DFT results

Formula, Symmetry, Functional, Remark, Minimum distance between any two atoms [Å]
calcium pyroniobate (Ca2Nb2O7), C2/m, HSE06, -, 1.820
MnBSi, P21/m, PBEsol, -, 1.789
Y2ScIn3Se6, C2/m, HSE06, -, 2.742
Pd6AuSb2, C2/m, r2SCAN, -, 2.691
CaScCuSe3, P21/m, HSE06, -, 2.446
Ca2C2At, C2/c, r2SCAN, -, 1.286
TlHfS2Cl, P21/m, HSE06, -, 2.427
ordered In0.75Ga0.25P0.25Sb0.75, Cm, r2SCAN, -, 2.378
Ca2MnBiO6, C2/m, r2SCAN, not the ground state, 1.909
MgBeSe2, Cm, HSE06, -, 2.225
ordered PbS0.2Te0.8, C2/m, HSE06, -, 3.041
K2PbSeTe, P21/m, HSE06, -, 2.681
CsSnF2Br, Cm, PBEsol, -, 2.061
ordered In0.5Al0.5P0.5Sb0.5, P21/m, r2SCAN, -, 2.387
BaIn4Sb2, C2/m, PBEsol, -, 2.834
Mn2Fe3Ni2, C2/m, PBEsol, not the ground state; doubtful, 2.337
Ca4PtAu, C2/c, r2SCAN, -, 2.928
LaNiO3, C2/c, PBEsol, -, 1.909
Sc3AsSe2, C2/m, r2SCAN, -, 2.667
ordered In0.6Ga0.4Te, C2/m, r2SCAN, -, 2.999
Ni2GaP, P21/c, r2SCAN, -, 2.211
BaScAuTe3, P21/m, HSE06, -, 2.778
Sc6SeS5, C2/m, r2SCAN, -, 2.522
Hf2NiP, P21/m, PBEsol, -, 2.271